Simulation summary

LDA gives a parallel bilayer of CdI2-type ZnBr2 on HfSe2 midway between AbC AbC and AbC BcA stacking (sites lettered from the bottom, anions in capitals, strained to a common lattice) (remark: not checked against measurements) a relative stacking energy (AbC AbC taken as zero) of 19.57 meV per unit cell, an interlayer distance between facing atomic planes of 3.166 Å and an electrostatic potential jump from the vacuum below to the vacuum above of 113.4 mV.
r2SCAN+rVV10 gives a parallel bilayer of CdCl2 on HfSe2 with its upper layer shifted 5/12 of the cell's long diagonal from AbC CaB stacking (sites lettered from the bottom, anions in capitals, strained to a common lattice, AbC AbC is at 1/3) (remark: not checked against measurements) a relative stacking energy (AbC AbC taken as zero) of 8.61 meV per unit cell, an interlayer distance between facing atomic planes of 3.164 Å and an electrostatic potential jump from the vacuum below to the vacuum above of 60.7 mV.
r2SCAN+rVV10 gives a bilayer of PtSSe (S-Pt-Se from the bottom) on SnS2 with its upper layer shifted 5/12 of the cell's long diagonal from AbC CaB stacking (sites lettered from the bottom, anions in capitals, strained to a common lattice, AbC AbC is at 1/3) (remark: not checked against measurements) a relative stacking energy (AbC AbC taken as zero) of 12.41 meV per unit cell, an interlayer distance between facing atomic planes of 3.004 Å and an electrostatic potential jump from the vacuum below to the vacuum above of 588.4 mV.
LDA gives a bilayer of PtSSe (S-Pt-Se from the bottom) on ZrS2 midway between AbC AbC and AbC BcA stacking (sites lettered from the bottom, anions in capitals, strained to a common lattice) (remark: not checked against measurements) a relative stacking energy (AbC AbC taken as zero) of 49.67 meV per unit cell, an interlayer distance between facing atomic planes of 2.854 Å and an electrostatic potential jump from the vacuum below to the vacuum above of 683.3 mV.
r2SCAN+rVV10 gives a parallel bilayer of CdI2-type ZnBr2 on ZrSe2 with its upper layer shifted 5/6 of the cell's long diagonal from AbC CaB stacking (sites lettered from the bottom, anions upper-case, strained to a shared lattice, AbC AbC at 1/3) (remark: not checked against measurements) a relative stacking energy (AbC AbC taken as zero) of 43.54 meV per unit cell, an interlayer distance between facing atomic planes of 3.558 Å and an electrostatic potential jump from the vacuum below to the vacuum above of 99.3 mV.
optB86b-vdW predicts that a parallel bilayer of CdI2-type ZnBr2 on PtSe2 midway between AbC AbC and AbC BcA stacking (sites lettered from the bottom, anions in capitals, strained to a common lattice) (remark: not checked against measurements; sensitive to the choice of valence shells) has a relative stacking energy (AbC AbC taken as zero) of 14.07 meV per unit cell and an interlayer distance between facing atomic planes of 3.261 Å.
r2SCAN+rVV10 gives HfSSe (Se-Hf-S from the bottom) on HfSe2 at an upper-layer sliding of 7/12 of the long cell diagonal from AbC CaB stacking (sites lettered from the bottom, anions upper-case, strained to a shared lattice, AbC AbC at 1/3) (remark: not checked against measurements) a relative stacking energy (AbC AbC taken as zero) of 26.35 meV per unit cell, an interlayer distance between facing atomic planes of 3.299 Å and an electrostatic potential jump from the vacuum below to the vacuum above of 67.7 mV.
r2SCAN+rVV10 gives a bilayer of PtSSe (Se-Pt-S from the bottom) on PtSe2 with its upper layer shifted 5/6 of the cell's long diagonal from AbC CaB stacking (sites lettered from the bottom, anions in capitals, strained to a common lattice, AbC AbC is at 1/3) (remark: not checked against measurements) a relative stacking energy (AbC AbC taken as zero) of 58.18 meV per unit cell, an interlayer distance between facing atomic planes of 3.534 Å and an electrostatic potential jump from the vacuum below to the vacuum above of -715.7 mV.